DFT results

- TaFeTe2 [P3m1, No. 156], ferromagnetic alignment: MVS net magnetization 0.3 μB per atom
- VAlO3 [P6_3/mmc, No. 194], ferromagnetic alignment: r2SCAN net magnetization 0.4 μB per atom
- BaEr2PdO5 [Immm, No. 71]: r2SCAN net magnetization 0.7 μB per atom
- Nb2Fe3Ni [R-3m, No. 166], ferromagnetic alignment: WC net magnetization 0.5 μB per atom
- NbCoNiAl [F-43m, No. 216], -1.5% (001) biaxial strain, out-of-plane dimension fixed: PBEsol net magnetization 0.2 μB per atom
- Rb2LiCrI6 [P-3m1, No. 164], (0001)-plane biaxial strain: -1.5%: HSE06 net magnetization 0.3 μB per atom
- EuFCl [P4/nmm, No. 129], -1% axial strain in the [001] direction: PBEsol net magnetization 2.3 μB per atom
- VTi2Pt2S10 [P-3m1, No. 164]: r²SCAN+D3(BJ) net magnetization 0.1 μB per atom
- CrS [P63/mmc]: HSE06 net magnetization 0.0 μB per atom
- Nb3MnFe2 [P4/mmm, No. 123]: PBEsol net magnetization 0.3 μB per atom
- Ta3CoAu2Zn6 [Cmmm]: r²SCAN+rVV10 (remark: not the ground state) net magnetization 0.1 μB per atom
- Sr4CrFeO6 [C2/m], -0.8% uniaxial strain along [001]: PBEsol net magnetization 0.1 μB per atom